According to r²SCAN+rVV10, C5H4O2N2 (P21/m) has a mean atoms-in-molecules (AIM) charge on C of 0.81 e, a mean atoms-in-molecules (AIM) charge on H of 0.26 e, a mean atoms-in-molecules (AIM) charge on O of -1.23 e and a mean atoms-in-molecules (AIM) charge on N of -1.30 e.
According to DFT-r2SCAN, La9AlSn2 (P4/mmm) has a mean atoms-in-molecules (AIM) charge on La of 0.59 e, a mean atoms-in-molecules (AIM) charge on Al of -1.67 e and a mean atoms-in-molecules (AIM) charge on Sn of -1.83 e.
According to r²SCAN+rVV10, InTa3Se6 (P63/mcm) has a mean atoms-in-molecules (AIM) charge on In of 0.75 e, a mean atoms-in-molecules (AIM) charge on Ta of 1.57 e and a mean atoms-in-molecules (AIM) charge on Se of -0.91 e.
At the DFT-r2SCAN level, CrMn3N (Pmn21) shows a mean atoms-in-molecules (AIM) charge on Cr of 0.39 e, a mean atoms-in-molecules (AIM) charge on Mn of 0.42 e and a mean atoms-in-molecules (AIM) charge on N of -1.64 e.
According to DFT-r2SCAN, SrLa7 (Fm-3m) has a mean atoms-in-molecules (AIM) charge on Sr of 0.90 e and a mean atoms-in-molecules (AIM) charge on La of -0.13 e.
At the DFT-r2SCAN level, Zr3Ni3Zn (Cmcm) shows a mean atoms-in-molecules (AIM) charge on Zr of 1.40 e, a mean atoms-in-molecules (AIM) charge on Ni of -1.28 e and a mean atoms-in-molecules (AIM) charge on Zn of -0.35 e.
According to DFT-r2SCAN, Bi2ZnTiO6 (I4mm) has a mean atoms-in-molecules (AIM) charge on Bi of 1.95 e, a mean atoms-in-molecules (AIM) charge on Zn of 1.34 e, a mean atoms-in-molecules (AIM) charge on Ti of 2.27 e and a mean atoms-in-molecules (AIM) charge on O of -1.25 e.
According to DFT-r2SCAN, Ca8Ir2Au (Cm) has a mean atoms-in-molecules (AIM) charge on Ca of 1.15 e, a mean atoms-in-molecules (AIM) charge on Ir of -3.42 e and a mean atoms-in-molecules (AIM) charge on Au of -2.36 e.